Compound	Symmetry	Case	Theory	Remark	Equilibrium activation energy for diffusion by the V vacancy mechanism, relative to its most stable site (V-rich limit) [eV]	Equilibrium activation energy for diffusion by the N vacancy mechanism, relative to its most stable site (V-rich limit) [eV]	Equilibrium activation energy for diffusion by the V vacancy mechanism, relative to its most stable site (N-rich limit) [eV]	Equilibrium activation energy Q for diffusion via N vacancies in the N-rich limit, measured from its lowest-energy site [eV]
VN	P-6m2	dissolved Ga, rich limits set by the pure elements or spontaneous vacancies, ignoring other compounds	PBEsol on r2SCAN geometries	the same calculation in r2SCAN missed its lab check; this route is in doubt	7.01	5.27	4.25	13.55